{"formula": "triclinic Cu3Au3Zn8", "sg": "No. 2", "xc": "r2SCAN", "energy of formation [eV per atom]": -0.1}
{"formula": "monoclinic Fr2PuO2Br4", "sg": "No. 14", "xc": "r2SCAN+U", "energy of formation [eV per atom]": -2.0}
{"formula": "monoclinic C5H3BrOS", "sg": "No. 14", "xc": "r2SCAN+rVV10", "energy of formation [eV per atom]": -0.1}
{"formula": "Mg7Sb", "sg": "Fm-3m", "xc": "r2SCAN", "energy of formation [eV per atom]": -0.1}
{"formula": "monoclinic Tl2TcI2Br4", "sg": "No. 12", "xc": "r2SCAN+rVV10", "energy of formation [eV per atom]": -0.7}
{"formula": "tetragonal BaPdAs", "sg": "No. 109", "xc": "r2SCAN+rVV10", "energy of formation [eV per atom]": -1.1}
{"formula": "Nb3Mo2Au", "sg": "P4/mmm", "xc": "r2SCAN", "energy of formation [eV per atom]": -0.1}
{"formula": "tetragonal ordered LaIn0.8Al0.2", "sg": "No. 123", "xc": "r2SCAN", "energy of formation [eV per atom]": -0.6}
{"formula": "monoclinic Na3Sc2NpSe6", "sg": "No. 12", "xc": "r2SCAN", "energy of formation [eV per atom]": -1.8}
{"formula": "orthorhombic CaLa3Pt2", "sg": "No. 26", "xc": "r2SCAN", "energy of formation [eV per atom]": -0.9}
{"formula": "SrYNiSe3", "sg": "C2/m", "xc": "r2SCAN", "energy of formation [eV per atom]": -1.7}
{"formula": "cubic YMgRh4", "sg": "No. 216", "xc": "r2SCAN", "energy of formation [eV per atom]": -0.6}
{"formula": "NH4LiPO3F", "sg": "P21/c", "xc": "r2SCAN+rVV10", "energy of formation [eV per atom]": -1.7}
{"formula": "triclinic Ca11Si9As16", "sg": "No. 1", "xc": "r2SCAN", "energy of formation [eV per atom]": -0.9}
{"formula": "ZnSc2VO6", "sg": "P1", "xc": "r2SCAN+U", "energy of formation [eV per atom]": -3.0}
{"formula": "Cu3Ag2Ga8", "sg": "P2/m", "xc": "r2SCAN", "energy of formation [eV per atom]": 0.0}
{"formula": "C13H14N2O2", "sg": "P-1", "xc": "r2SCAN+rVV10", "energy of formation [eV per atom]": -0.1}
{"formula": "monoclinic Ca2Rh3O8", "sg": "No. 12", "xc": "r2SCAN", "energy of formation [eV per atom]": -1.7}
{"formula": "trigonal NiHfBr6", "sg": "No. 163", "xc": "r2SCAN+U+rVV10", "energy of formation [eV per atom]": -1.2}
{"formula": "trigonal CsAgRhF6", "sg": "No. 149", "xc": "r2SCAN", "energy of formation [eV per atom]": -2.0}
{"formula": "CoCu14In", "sg": "Amm2", "xc": "r2SCAN", "energy of formation [eV per atom]": 0.1}
{"formula": "monoclinic RhPtCu3", "sg": "No. 12", "xc": "r2SCAN", "energy of formation [eV per atom]": -0.1}
{"formula": "monoclinic Ti8Nb2Ir", "sg": "No. 12", "xc": "r2SCAN", "energy of formation [eV per atom]": -0.2}
{"formula": "orthorhombic (NH4)2H2P2O6", "sg": "No. 56", "xc": "r2SCAN+rVV10", "energy of formation [eV per atom]": -1.2}
{"formula": "rhombohedral Cd2GaSbO6", "sg": "No. 146", "xc": "r2SCAN", "energy of formation [eV per atom]": -1.6}
{"formula": "TiMnRhSn", "sg": "F-43m", "xc": "r2SCAN", "energy of formation [eV per atom]": -0.5}
{"formula": "tetragonal RaMgGe", "sg": "No. 129", "xc": "r2SCAN", "energy of formation [eV per atom]": -0.5}
{"formula": "WCrMn", "sg": "Imma", "xc": "r2SCAN", "energy of formation [eV per atom]": 0.2}
{"formula": "tetragonal Ba2Pt3AgGa4", "sg": "No. 115", "xc": "r2SCAN", "energy of formation [eV per atom]": -0.7}
{"formula": "rhombohedral Ce6PaS12", "sg": "No. 148", "xc": "r2SCAN+rVV10", "energy of formation [eV per atom]": -2.3}
{"formula": "orthorhombic CuCrTiS4", "sg": "No. 62", "xc": "r2SCAN", "energy of formation [eV per atom]": -1.1}
{"formula": "orthorhombic IrAu2Sn6", "sg": "No. 71", "xc": "r2SCAN", "energy of formation [eV per atom]": -0.1}